Relaxed structures from a DFT study of these cases:
- interstitial B in Mo2C (Pbcn)
- a neutral C vacancy in Mo2C (Pbcn)
- B trapped at a vacancy of C in Mo2C (Pbcn)
- a neutral Mo vacancy in Mo2C (Pbcn)
- B trapped at a vacancy of Mo in Mo2C (Pbcn)
- B migration by the interstitial mechanism in Mo2C (Pbcn)

They can include metastable forms, forms that only their symmetry keeps from distorting, and reference structures, such as a clean host or a free molecule. Many lattices were held, and may come from another functional. Learned potentials proposed many of the starting structures, and made any amorphous part.

A supercell (1 B, 48 C and 96 Mo atoms), relaxed in r2SCAN:
145
Lattice="0 -6.053 -10.4277 0 -6.053 10.4277 -14.1713 -6.053 0" pbc="T T T"
C -9.446 -9.821 -9.125
C -2.352 -6.783 -9.113
Mo -10.605 -11.365 -8.233
Mo -5.946 -8.344 -8.216
Mo -1.158 -5.306 -8.227
Mo -13.009 -12.844 -7.41
Mo -8.249 -9.823 -7.406
Mo -3.564 -6.788 -7.399
C -11.804 -11.366 -6.521
C -9.447 -8.34 -6.517
C -4.726 -8.335 -6.514
C -2.364 -5.308 -6.514
Mo -10.607 -12.851 -5.63
Mo -10.645 -9.823 -5.628
Mo -5.928 -9.82 -5.628
Mo -5.887 -6.79 -5.625
Mo -1.165 -6.8 -5.636
Mo -12.967 -14.392 -4.804
Mo -13.005 -11.372 -4.81
Mo -8.289 -11.364 -4.802
Mo -12.948 -8.343 -4.819
Mo -8.249 -8.339 -4.801
Mo -3.529 -8.336 -4.795
Mo -3.561 -5.306 -4.787
C -14.168 -15.869 -3.915
C -11.807 -12.849 -3.913
C -7.093 -12.842 -3.915
C -14.162 -9.833 -3.931
C -9.448 -9.821 -3.909
C -4.728 -9.818 -3.911
C -7.097 -6.8 -3.916
C -2.359 -6.799 -3.912
Mo -10.647 -14.393 -3.022
Mo -10.605 -11.37 -3.022
Mo -5.906 -11.346 -3.03
Mo -10.642 -8.337 -3.023
Mo -5.927 -8.336 -3.018
Mo -1.196 -8.332 -3.026
Mo -5.899 -5.316 -3.032
Mo -1.154 -5.324 -3.026
Mo -12.969 -15.873 -2.198
Mo -13.008 -12.848 -2.196
Mo -8.292 -12.842 -2.193
Mo -12.948 -9.843 -2.219
Mo -8.25 -9.816 -2.193
Mo -3.527 -9.813 -2.197
Mo -8.286 -6.794 -2.191
Mo -3.57 -6.791 -2.206
Mo -3.589 -3.816 -2.161
C -14.168 -14.389 -1.304
C -9.445 -14.39 -1.305
C -11.804 -11.372 -1.302
C -7.096 -11.355 -1.304
C -2.361 -11.35 -1.304
C -14.048 -8.34 -1.313
C -9.449 -8.337 -1.302
C -4.726 -8.336 -1.303
C -7.09 -5.319 -1.305
C -2.361 -5.329 -1.303
B -2.362 -2.268 -1.304
Mo -10.644 -15.869 -0.414
Mo -10.607 -12.847 -0.416
Mo -5.897 -12.823 -0.406
Mo -10.648 -9.818 -0.411
Mo -5.924 -9.82 -0.409
Mo -1.196 -9.813 -0.41
Mo -10.602 -6.789 -0.414
Mo -5.885 -6.794 -0.411
Mo -1.152 -6.791 -0.401
Mo -5.945 -3.79 -0.388
Mo -1.134 -3.815 -0.446
Mo -1.145 -0.728 -0.408
Mo -12.988 -17.4 0.423
Mo -12.966 -14.389 0.411
Mo -8.252 -14.39 0.416
Mo -12.995 -11.369 0.425
Mo -8.29 -11.364 0.416
Mo -3.558 -11.349 0.419
Mo -12.945 -8.337 0.431
Mo -8.246 -8.34 0.415
Mo -3.527 -8.332 0.419
Mo -8.289 -5.317 0.415
Mo -3.568 -5.324 0.419
Mo -3.59 -2.234 0.464
C -14.166 -15.871 1.304
C -11.797 -12.853 1.309
C -7.09 -12.843 1.308
C -14.159 -9.819 1.318
C -9.45 -9.819 1.305
C -4.725 -9.816 1.308
C -11.801 -6.789 1.308
C -7.087 -6.796 1.306
C -2.364 -6.799 1.305
C -4.732 -3.78 1.325
Mo -10.645 -14.392 2.194
Mo -10.602 -11.368 2.197
Mo -5.886 -11.364 2.195
Mo -10.644 -8.337 2.196
Mo -5.926 -8.339 2.197
Mo -1.193 -8.336 2.187
Mo -5.888 -5.319 2.203
Mo -1.162 -5.306 2.18
Mo -1.204 -2.293 2.205
Mo -12.966 -15.873 3.021
Mo -13.007 -12.843 3.018
Mo -8.289 -12.849 3.02
Mo -12.967 -9.819 3.026
Mo -8.246 -9.822 3.021
Mo -3.522 -9.819 3.02
Mo -8.286 -6.798 3.023
Mo -3.558 -6.8 3.029
Mo -3.52 -3.755 3.018
C -14.168 -14.388 3.907
C -11.806 -11.367 3.911
C -7.088 -11.367 3.909
C -14.169 -8.339 3.91
C -9.447 -8.341 3.91
C -4.724 -8.339 3.911
C -7.09 -5.313 3.914
C -2.358 -5.308 3.907
Mo -10.605 -12.849 4.8
Mo -10.647 -9.822 4.8
Mo -5.927 -9.819 4.795
Mo -1.202 -9.808 4.803
Mo -5.885 -6.791 4.803
Mo -1.158 -6.788 4.792
Mo -1.201 -3.766 4.801
Mo -13.008 -11.364 5.625
Mo -8.291 -11.368 5.624
Mo -8.25 -8.337 5.625
Mo -3.518 -8.346 5.616
Mo -3.564 -5.306 5.62
C -11.804 -12.843 6.513
C -9.444 -9.819 6.516
C -4.734 -9.818 6.502
C -2.371 -6.783 6.506
Mo -10.604 -11.364 7.404
Mo -5.948 -8.337 7.39
Mo -1.132 -8.287 7.358
Mo -1.165 -5.296 7.402
Mo -12.997 -12.823 8.227
Mo -8.246 -9.818 8.232
Mo -3.578 -6.78 8.228
C -11.797 -11.354 9.124
C -4.845 -8.34 9.134

A supercell (1 B, 48 C and 96 Mo atoms), relaxed in r2SCAN:
145
Lattice="0 -6.053 -10.4277 0 -6.053 10.4277 -14.1713 -6.053 0" pbc="T T T"
C -9.448 -9.824 -9.126
C -2.344 -6.789 -9.121
Mo -10.604 -11.374 -8.235
Mo -5.944 -8.345 -8.217
Mo -1.155 -5.307 -8.221
Mo -13.018 -12.832 -7.395
Mo -8.249 -9.828 -7.404
Mo -3.566 -6.79 -7.41
C -11.8 -11.36 -6.518
C -9.447 -8.339 -6.516
C -4.724 -8.338 -6.518
C -2.371 -5.316 -6.516
Mo -10.609 -12.851 -5.634
Mo -10.651 -9.807 -5.615
Mo -5.924 -9.827 -5.629
Mo -5.882 -6.791 -5.626
Mo -1.169 -6.799 -5.634
Mo -12.973 -14.388 -4.801
Mo -13.008 -11.369 -4.804
Mo -8.29 -11.371 -4.805
Mo -12.956 -8.352 -4.814
Mo -8.23 -8.348 -4.815
Mo -3.532 -8.34 -4.794
Mo -3.567 -5.311 -4.793
C -11.805 -12.85 -3.914
C -7.093 -12.847 -3.915
C -9.442 -9.82 -3.919
C -4.724 -9.823 -3.908
C 0.001 -9.816 -3.917
C -7.087 -6.795 -3.918
C -2.372 -6.803 -3.914
C 0 -3.783 -3.935
Mo -10.652 -14.393 -3.024
Mo -10.617 -11.359 -3.027
Mo -5.902 -11.353 -3.032
Mo -10.629 -8.324 -3.014
Mo -5.922 -8.338 -3.019
Mo -1.196 -8.324 -3.027
Mo -5.889 -5.314 -3.031
Mo -1.169 -5.32 -3.036
Mo -12.977 -15.87 -2.199
Mo -13.013 -12.843 -2.199
Mo -8.292 -12.844 -2.192
Mo -13.02 -9.863 -2.184
Mo -8.216 -9.829 -2.218
Mo -3.525 -9.818 -2.192
Mo -8.276 -6.769 -2.2
Mo -3.572 -6.785 -2.2
Mo -3.561 -3.793 -2.163
C -14.168 -14.385 -1.307
C -9.451 -14.388 -1.303
C -11.809 -11.365 -1.295
C -7.09 -11.364 -1.3
C -2.35 -11.354 -1.303
C -11.959 -8.322 -1.305
C -9.32 -8.335 -1.308
C -4.721 -8.336 -1.301
C -7.081 -5.31 -1.305
C -2.358 -5.32 -1.309
B -2.248 -2.264 -1.307
Mo -10.644 -15.877 -0.415
Mo -10.597 -12.829 -0.406
Mo -5.891 -12.829 -0.407
Mo -10.642 -9.8 -0.441
Mo -5.922 -9.819 -0.406
Mo -1.195 -9.809 -0.409
Mo -10.632 -6.826 -0.434
Mo -5.876 -6.79 -0.412
Mo -1.161 -6.801 -0.408
Mo -5.941 -3.781 -0.392
Mo -1.139 -3.832 -0.436
Mo -1.114 -0.721 -0.405
Mo -12.996 -17.391 0.426
Mo -12.973 -14.377 0.416
Mo -8.246 -14.396 0.411
Mo -13.004 -11.378 0.429
Mo -8.281 -11.368 0.428
Mo -3.544 -11.346 0.42
Mo -8.215 -8.347 0.436
Mo -3.521 -8.337 0.42
Mo -8.27 -5.302 0.425
Mo -3.554 -5.307 0.422
Mo -3.562 -2.248 0.445
Mo -13.025 -8.297 0.461
C -11.798 -12.857 1.306
C -7.084 -12.847 1.309
C -14.166 -9.83 1.327
C -9.448 -9.822 1.306
C -4.722 -9.818 1.308
C 0 -9.815 1.307
C -11.816 -6.79 1.311
C -7.08 -6.794 1.309
C -2.363 -6.796 1.309
C -4.734 -3.774 1.319
Mo -10.641 -14.395 2.19
Mo -10.603 -11.365 2.184
Mo -5.881 -11.365 2.199
Mo -10.666 -8.352 2.194
Mo -5.917 -8.336 2.198
Mo -1.195 -8.335 2.192
Mo -5.883 -5.318 2.201
Mo -1.159 -5.314 2.196
Mo -1.211 -2.3 2.198
Mo -12.965 -15.875 3.018
Mo -13.001 -12.852 3.029
Mo -8.29 -12.844 3.017
Mo -12.972 -9.823 3.032
Mo -8.251 -9.819 3.023
Mo -3.524 -9.825 3.023
Mo -8.292 -6.796 3.02
Mo -3.562 -6.798 3.026
Mo -3.522 -3.756 3.012
C -11.797 -11.37 3.909
C -7.088 -11.366 3.91
C -9.456 -8.342 3.906
C -4.714 -8.34 3.917
C 0.001 -8.336 3.91
C -7.087 -5.317 3.912
C -2.369 -5.305 3.91
C -0.002 -2.282 3.908
Mo -10.603 -12.844 4.809
Mo -10.649 -9.823 4.8
Mo -5.922 -9.819 4.796
Mo -1.195 -9.823 4.789
Mo -5.88 -6.795 4.804
Mo -1.155 -6.779 4.781
Mo -1.202 -3.768 4.799
Mo -13.015 -11.367 5.618
Mo -8.29 -11.366 5.626
Mo -3.506 -8.353 5.624
Mo -8.253 -8.337 5.624
Mo -3.566 -5.315 5.623
C -11.818 -12.849 6.517
C -9.45 -9.818 6.516
C -4.73 -9.817 6.506
C -2.358 -6.786 6.506
Mo -1.125 -8.275 7.339
Mo -10.628 -11.348 7.404
Mo -5.943 -8.337 7.392
Mo -1.169 -5.29 7.395
Mo -13.054 -12.847 8.229
Mo -8.248 -9.815 8.228
Mo -3.55 -6.795 8.237
C -11.819 -11.356 9.125
C -4.825 -8.336 9.131

A supercell (1 B, 47 C and 96 Mo atoms), relaxed in r2SCAN:
144
Lattice="0 -6.053 -10.4277 0 -6.053 10.4277 -14.1713 -6.053 0" pbc="T T T"
C -9.447 -9.819 -9.125
C -2.365 -6.794 -9.124
Mo -10.605 -11.366 -8.238
Mo -5.926 -8.339 -8.235
Mo -1.161 -5.314 -8.237
Mo -13.009 -12.848 -7.41
Mo -8.245 -9.817 -7.408
Mo -3.566 -6.793 -7.409
C -11.802 -11.363 -6.526
C -9.445 -8.336 -6.518
C -4.724 -8.339 -6.518
C -2.363 -5.316 -6.52
Mo -10.606 -12.848 -5.629
Mo -10.653 -9.816 -5.629
Mo -5.927 -9.819 -5.629
Mo -5.884 -6.794 -5.627
Mo -1.157 -6.789 -5.629
Mo -12.967 -14.395 -4.801
Mo -13.002 -11.39 -4.818
Mo -8.287 -11.366 -4.8
Mo -8.245 -8.34 -4.8
Mo -3.524 -8.34 -4.802
Mo -3.565 -5.315 -4.803
C -11.805 -12.85 -3.907
C -7.085 -12.847 -3.911
C -9.451 -9.821 -3.911
C -4.725 -9.819 -3.911
C 0 -9.819 -3.911
C -7.085 -6.794 -3.91
C -2.366 -6.798 -3.914
B 0.001 -3.761 -3.911
Mo -10.647 -14.393 -3.02
Mo -10.606 -11.368 -3.019
Mo -5.884 -11.366 -3.021
Mo -10.65 -8.337 -3.018
Mo -5.924 -8.338 -3.021
Mo -1.204 -8.341 -3.02
Mo -5.884 -5.313 -3.021
Mo -1.169 -5.337 -3.004
Mo -1.228 -2.279 -2.985
Mo -12.97 -15.873 -2.193
Mo -13.014 -12.842 -2.192
Mo -8.287 -12.847 -2.194
Mo -12.947 -9.796 -2.171
Mo -8.248 -9.82 -2.194
Mo -3.523 -9.819 -2.194
Mo -8.285 -6.793 -2.193
Mo -3.565 -6.795 -2.192
Mo -3.518 -3.763 -2.193
C -9.447 -14.392 -1.303
C -11.808 -11.369 -1.302
C -7.086 -11.364 -1.305
C -2.362 -11.365 -1.304
C -9.446 -8.338 -1.303
C -4.724 -8.339 -1.303
C 0.001 -8.336 -1.305
C -7.085 -5.311 -1.304
C -2.369 -5.31 -1.295
C 0.001 -2.28 -1.298
Mo -10.647 -15.875 -0.415
Mo -10.605 -12.846 -0.413
Mo -5.885 -12.845 -0.414
Mo -10.646 -9.822 -0.413
Mo -5.925 -9.82 -0.415
Mo -1.201 -9.819 -0.415
Mo -10.607 -6.793 -0.414
Mo -5.885 -6.793 -0.414
Mo -1.162 -6.795 -0.412
Mo -5.925 -3.764 -0.414
Mo -1.199 -3.767 -0.411
Mo -1.157 -0.733 -0.406
Mo -13.009 -17.417 0.412
Mo -12.969 -14.392 0.411
Mo -8.245 -14.392 0.413
Mo -13.01 -11.367 0.415
Mo -8.287 -11.367 0.413
Mo -3.564 -11.366 0.412
Mo -12.973 -8.335 0.423
Mo -8.247 -8.339 0.413
Mo -3.525 -8.339 0.415
Mo -8.285 -5.311 0.413
Mo -3.565 -5.313 0.416
Mo -3.523 -2.287 0.413
C -11.806 -12.847 1.303
C -7.085 -12.846 1.303
C -9.445 -9.822 1.305
C -4.725 -9.822 1.302
C 0.001 -9.822 1.3
C -11.806 -6.793 1.302
C -7.085 -6.794 1.303
C -2.365 -6.793 1.304
C -4.724 -3.766 1.303
C 0 -3.768 1.306
Mo -10.648 -14.393 2.193
Mo -10.607 -11.367 2.195
Mo -5.884 -11.367 2.193
Mo -10.646 -8.339 2.191
Mo -5.924 -8.339 2.193
Mo -1.197 -8.335 2.183
Mo -5.886 -5.311 2.193
Mo -1.162 -5.311 2.194
Mo -1.202 -2.285 2.195
Mo -12.972 -15.873 3.018
Mo -13.014 -12.839 3.013
Mo -8.286 -12.845 3.021
Mo -12.97 -9.82 3.022
Mo -8.245 -9.82 3.021
Mo -3.525 -9.821 3.02
Mo -8.286 -6.793 3.02
Mo -3.564 -6.793 3.02
Mo -3.524 -3.768 3.021
C -11.809 -11.365 3.91
C -7.085 -11.364 3.911
C -9.447 -8.339 3.909
C -4.725 -8.338 3.909
C -0.001 -8.334 3.904
C -7.086 -5.311 3.91
C -2.36 -5.313 3.911
C 0 -2.283 3.911
Mo -10.605 -12.844 4.799
Mo -10.648 -9.82 4.8
Mo -5.923 -9.82 4.801
Mo -1.224 -9.796 4.777
Mo -5.886 -6.793 4.799
Mo -1.163 -6.793 4.802
Mo -1.201 -3.766 4.8
Mo -12.943 -14.385 5.591
Mo -13.007 -11.362 5.631
Mo -8.287 -11.365 5.627
Mo -8.247 -8.338 5.627
Mo -3.521 -8.337 5.624
Mo -3.565 -5.31 5.626
C -11.805 -12.843 6.521
C -9.446 -9.819 6.517
C -4.72 -9.821 6.517
C -2.366 -6.79 6.513
Mo -10.606 -11.363 7.407
Mo -5.926 -8.341 7.407
Mo -1.164 -5.309 7.403
Mo -13.008 -12.846 8.232
Mo -8.244 -9.819 8.235
Mo -3.566 -6.791 8.235
C -11.811 -11.366 9.123
C -4.726 -8.336 9.125

A supercell (1 B, 48 C and 95 Mo atoms), relaxed in r2SCAN:
144
Lattice="0 -6.053 -10.4277 0 -6.053 10.4277 -14.1713 -6.053 0" pbc="T T T"
C -9.451 -9.822 -9.121
C -2.309 -6.809 -9.149
Mo -10.595 -11.382 -8.233
Mo -5.933 -8.339 -8.225
Mo -1.176 -5.359 -8.219
Mo -13.021 -12.836 -7.426
Mo -8.248 -9.826 -7.405
Mo -3.578 -6.777 -7.41
C -11.81 -11.371 -6.523
C -9.449 -8.339 -6.512
C -4.724 -8.338 -6.514
C -2.365 -5.312 -6.522
Mo -10.602 -12.846 -5.624
Mo -10.648 -9.822 -5.625
Mo -5.924 -9.82 -5.621
Mo -5.89 -6.803 -5.625
Mo -1.163 -6.796 -5.62
Mo -12.97 -14.39 -4.8
Mo -13.005 -11.366 -4.798
Mo -8.289 -11.371 -4.8
Mo -12.96 -8.342 -4.796
Mo -8.243 -8.34 -4.801
Mo -3.525 -8.344 -4.792
Mo -3.569 -5.314 -4.809
C -14.166 -15.861 -3.93
C -7.085 -12.851 -3.905
C -11.809 -12.848 -3.908
C -9.444 -9.824 -3.906
C -4.707 -9.829 -3.895
C -7.082 -6.798 -3.901
C -2.379 -6.787 -3.914
C -0.005 -3.773 -3.918
Mo -10.642 -14.388 -3.019
Mo -10.6 -11.372 -3.013
Mo -5.86 -11.38 -3.011
Mo -10.648 -8.344 -3.031
Mo -5.917 -8.345 -3.016
Mo -1.184 -8.301 -3.038
Mo -5.881 -5.314 -3.017
Mo -1.157 -5.323 -3.021
Mo -1.183 -2.315 -3.02
Mo -13.042 -15.933 -2.157
Mo -13.003 -12.85 -2.187
Mo -8.288 -12.842 -2.192
Mo -12.963 -9.819 -2.211
Mo -8.243 -9.814 -2.19
Mo -3.474 -9.847 -2.173
Mo -8.289 -6.789 -2.191
Mo -3.561 -6.796 -2.186
Mo -3.51 -3.736 -2.185
C -9.448 -14.389 -1.301
C -11.814 -11.36 -1.301
C -7.084 -11.361 -1.303
C -2.172 -11.433 -1.271
C -4.713 -8.353 -1.304
C -9.449 -8.34 -1.306
C -0.007 -8.32 -1.292
C -7.08 -5.304 -1.302
C -2.376 -5.295 -1.308
C -0.052 -2.266 -1.288
B -0.446 -11.587 -1.136
Mo -10.657 -15.867 -0.404
Mo -10.611 -12.846 -0.41
Mo -5.888 -12.849 -0.415
Mo -10.658 -9.816 -0.411
Mo -5.922 -9.821 -0.406
Mo -1.234 -9.752 -0.35
Mo -10.604 -6.797 -0.401
Mo -5.883 -6.796 -0.418
Mo -1.165 -6.763 -0.414
Mo -5.921 -3.752 -0.423
Mo -1.192 -3.753 -0.421
Mo -13.007 -17.38 0.401
Mo -12.966 -14.392 0.417
Mo -8.245 -14.393 0.414
Mo -8.287 -11.36 0.414
Mo -3.49 -11.393 0.402
Mo -13.013 -11.348 0.424
Mo -12.97 -8.361 0.354
Mo -8.245 -8.338 0.415
Mo -3.541 -8.322 0.43
Mo -8.278 -5.306 0.417
Mo -3.571 -5.302 0.414
Mo -3.502 -2.256 0.444
C -11.812 -12.842 1.309
C -7.09 -12.846 1.304
C -4.705 -9.851 1.29
C -9.451 -9.817 1.307
C -0.011 -9.82 1.337
C -11.84 -6.804 1.284
C -7.078 -6.795 1.303
C -2.37 -6.785 1.307
C -4.713 -3.742 1.295
C -0.013 -3.74 1.303
Mo -10.649 -14.393 2.198
Mo -10.608 -11.366 2.198
Mo -5.88 -11.369 2.192
Mo -10.647 -8.338 2.198
Mo -5.923 -8.35 2.182
Mo -1.206 -8.326 2.203
Mo -5.891 -5.301 2.186
Mo -1.163 -5.312 2.194
Mo -1.232 -2.284 2.209
Mo -12.967 -15.867 3.029
Mo -13.016 -12.841 3.022
Mo -8.286 -12.848 3.025
Mo -12.982 -9.819 3.022
Mo -8.246 -9.821 3.022
Mo -3.529 -9.813 3.016
Mo -8.285 -6.797 3.018
Mo -3.574 -6.79 3.023
Mo -3.516 -3.751 3.017
C -14.165 -14.391 3.916
C -11.811 -11.366 3.911
C -7.082 -11.367 3.907
C -14.157 -8.327 3.909
C -9.449 -8.341 3.912
C -4.733 -8.344 3.903
C -7.081 -5.312 3.913
C -2.373 -5.308 3.908
Mo -10.613 -12.85 4.808
Mo -10.649 -9.825 4.803
Mo -5.928 -9.823 4.806
Mo -1.207 -9.816 4.797
Mo -5.89 -6.795 4.801
Mo -1.169 -6.798 4.792
Mo -1.21 -3.75 4.776
Mo -13.014 -11.371 5.631
Mo -8.28 -11.364 5.632
Mo -8.247 -8.339 5.632
Mo -3.523 -8.348 5.619
Mo -3.579 -5.324 5.629
C -11.826 -12.851 6.535
C -9.452 -9.823 6.522
C -4.717 -9.82 6.525
C -2.38 -6.837 6.515
Mo -1.196 -5.299 7.285
Mo -10.607 -11.368 7.398
Mo -5.922 -8.342 7.414
Mo -8.244 -9.816 8.237
Mo -3.575 -6.708 8.247
Mo -13.063 -12.859 8.274
C -11.765 -11.375 9.123
C -4.688 -8.298 9.129

A supercell (1 B, 48 C and 95 Mo atoms), relaxed in r2SCAN:
144
Lattice="0 -6.053 -10.4277 0 -6.053 10.4277 -14.1713 -6.053 0" pbc="T T T"
Mo -13.011 -11.372 -9.961
B -0.448 -6.807 -9.431
C -2.138 -6.821 -9.227
C -9.454 -9.819 -9.134
Mo -10.612 -11.358 -8.234
Mo -5.914 -8.328 -8.234
Mo -3.491 -6.807 -7.471
Mo -13.034 -12.85 -7.433
Mo -8.249 -9.819 -7.412
C -11.822 -11.371 -6.525
C -9.453 -8.338 -6.519
C -4.699 -8.319 -6.538
C -2.378 -5.309 -6.494
Mo -10.604 -12.841 -5.63
Mo -10.654 -9.818 -5.627
Mo -5.921 -9.806 -5.641
Mo -5.88 -6.795 -5.636
Mo -1.153 -6.784 -5.603
Mo -12.968 -14.4 -4.798
Mo -13.019 -11.372 -4.809
Mo -8.286 -11.36 -4.803
Mo -12.97 -8.337 -4.796
Mo -8.246 -8.334 -4.806
Mo -3.519 -8.344 -4.81
Mo -3.575 -5.315 -4.804
C -14.165 -15.879 -3.906
C -11.811 -12.847 -3.916
C -7.084 -12.848 -3.912
C -9.448 -9.816 -3.912
C -4.724 -9.817 -3.919
C -7.077 -6.79 -3.917
C -2.377 -6.793 -3.913
C -0.002 -3.771 -3.909
Mo -10.651 -14.395 -3.022
Mo -10.602 -11.365 -3.025
Mo -5.87 -11.367 -3.024
Mo -10.652 -8.334 -3.021
Mo -5.928 -8.338 -3.023
Mo -1.198 -8.329 -3.032
Mo -5.89 -5.302 -3.021
Mo -1.156 -5.324 -3.023
Mo -1.192 -2.312 -3.009
Mo -12.982 -15.887 -2.185
Mo -13.007 -12.842 -2.194
Mo -8.289 -12.843 -2.199
Mo -12.964 -9.81 -2.197
Mo -8.249 -9.819 -2.194
Mo -3.523 -9.8 -2.198
Mo -8.281 -6.796 -2.192
Mo -3.564 -6.79 -2.193
Mo -3.513 -3.742 -2.19
C -14.17 -14.382 -1.312
C -9.444 -14.389 -1.306
C -11.81 -11.364 -1.307
C -7.082 -11.363 -1.307
C -2.326 -11.395 -1.301
C -9.448 -8.335 -1.305
C -4.734 -8.336 -1.305
C -7.083 -5.304 -1.3
C -2.377 -5.31 -1.314
C -0.075 -2.253 -1.31
Mo -10.648 -15.873 -0.434
Mo -10.599 -12.841 -0.414
Mo -5.888 -12.847 -0.418
Mo -10.629 -9.833 -0.427
Mo -5.924 -9.823 -0.404
Mo -1.224 -9.806 -0.437
Mo -10.612 -6.791 -0.419
Mo -5.885 -6.787 -0.415
Mo -1.168 -6.794 -0.42
Mo -5.916 -3.754 -0.425
Mo -1.181 -3.802 -0.433
Mo -12.972 -14.383 0.398
Mo -8.244 -14.393 0.413
Mo -13.012 -11.38 0.403
Mo -8.28 -11.361 0.411
Mo -3.491 -11.391 0.41
Mo -13.061 -8.287 0.368
Mo -8.245 -8.337 0.414
Mo -3.521 -8.347 0.407
Mo -8.285 -5.309 0.414
Mo -3.567 -5.309 0.409
Mo -3.491 -2.247 0.433
C -11.806 -12.847 1.3
C -7.088 -12.847 1.302
C -14.16 -9.842 1.298
C -9.447 -9.821 1.303
C -4.701 -9.848 1.29
C 0.001 -9.787 1.279
C -11.77 -6.81 1.303
C -7.08 -6.792 1.304
C -2.378 -6.795 1.299
C -4.704 -3.74 1.285
Mo -10.649 -14.394 2.19
Mo -10.605 -11.366 2.192
Mo -5.883 -11.369 2.187
Mo -1.213 -11.243 2.193
Mo -10.661 -8.359 2.199
Mo -5.926 -8.345 2.185
Mo -1.208 -8.326 2.199
Mo -5.884 -5.299 2.184
Mo -1.164 -5.327 2.196
Mo -1.215 -2.377 2.233
Mo -12.973 -15.871 3.015
Mo -13.007 -12.846 3.026
Mo -8.289 -12.846 3.021
Mo -12.966 -9.827 3.027
Mo -8.239 -9.819 3.017
Mo -3.543 -9.82 3.03
Mo -8.28 -6.795 3.018
Mo -3.567 -6.797 3.021
Mo -3.532 -3.781 3.018
C -14.167 -14.383 3.912
C -11.799 -11.37 3.914
C -7.078 -11.366 3.903
C -9.452 -8.339 3.903
C -4.738 -8.332 3.914
C -7.083 -5.305 3.904
C -2.37 -5.317 3.913
C 0.001 -2.295 3.924
Mo -10.612 -12.854 4.815
Mo -10.642 -9.824 4.803
Mo -5.93 -9.816 4.807
Mo -1.203 -9.812 4.797
Mo -5.89 -6.786 4.795
Mo -1.164 -6.796 4.803
Mo -1.209 -3.781 4.824
Mo -13.011 -11.361 5.621
Mo -8.284 -11.363 5.627
Mo -8.246 -8.333 5.625
Mo -3.523 -8.336 5.627
Mo -3.557 -5.317 5.643
C -11.838 -12.845 6.544
C -9.446 -9.82 6.519
C -4.718 -9.812 6.523
C -2.353 -6.808 6.543
Mo -10.619 -11.358 7.41
Mo -5.928 -8.339 7.415
Mo -1.18 -5.313 7.428
Mo -13.056 -12.855 8.239
Mo -8.241 -9.815 8.229
Mo -3.601 -6.705 8.229
C -11.835 -11.381 9.135
C -4.689 -8.303 9.129
